DFT results

r²SCAN run on Sc4Ti2Zn7 in R3m finished: DOS within ~0.4 eV of EF = 0.818 states/eV per atom, spin polarisation in the vicinity of the Fermi level = -7.64 %, highest spin moment of any atom = 1.593 μB
HSE run on BaPd2Ag4 in I4/mmm, neutral V_Ba, 28-atom supercell finished: DOS within ~0.4 eV of EF = 0.274 states/eV per atom
r²SCAN run on Ti3AlC in Pm-3m, Nb substituting for Ti, 1 in 24 finished: DOS within ~0.4 eV of EF = 0.659 states/eV per atom
r²SCAN+SOC run on CaCu2O3 in Pmmn, Sc substituting for Ca, 1 in 8 finished: DOS within ~0.4 eV of EF = 0.293 states/eV per atom
SCAN run on Ti2MoS6, 2D sheet (remark: doubtful: the average over energy may be far from the value at the Fermi level itself, and can even change the other way) finished: DOS within ~0.4 eV of EF = 0.582 states/eV per atom
optB88-vdW run on Mg5PdAl in P4/mmm, neutral Al vacancy, 56-atom cell finished: DOS within ~0.4 eV of EF = 0.339 states/eV per atom
WC run on BaCo2N2 in I4/mcm, O substituting for N, 1 in 12 finished: DOS within ~0.4 eV of EF = 0.356 states/eV per atom
r²SCAN run on Fe2Si in P-3m1, Sb_Si, with 25% antimony finished: DOS within ~0.4 eV of EF = 0.629 states/eV per atom, spin polarisation in the vicinity of the Fermi level = -42.13 %, total spin moment ms of the cell = 16.89 μB, highest spin moment of any atom = 2.826 μB